First-principles data

trigonal Ba3Sc2ZrO9 (space group No. 164) by hybrid DFT (HSE06) → elastic modulus C33 221.9 GPa, elastic modulus C44 78.45 GPa, Poisson's ratio (Voigt–Reuss–Hill average) 0.281, longitudinal acoustic velocity (polycrystalline average) 6.432 km/s, polycrystalline transverse sound velocity 3.550 km/s, Debye temperature from elastic constants 481.5 K
cubic CaMgZnAl (space group No. 216) by DFT (r2SCAN) → lattice parameter along the a axis 6.961 angstrom, density ρ 3.086 g cm⁻³, mean nearest-neighbor separation 3.014 angstrom, shortest center-to-vertex distance in the Zn coordination polyhedron 3.014 angstrom, d_max from Zn to its first coordination shell 3.014 angstrom
trigonal In2AlN3 (space group No. 156), -3% biaxial strain parallel to (0001), zero out-of-plane strain by M06-HF → calculated VBM–CBM gap 7.73 eV
SrIrCuZn (space group R3m), -0.5% uniaxial strain along [1-100] by DFT (r2SCAN) → ⟨ε_⊥⟩ 0.139 %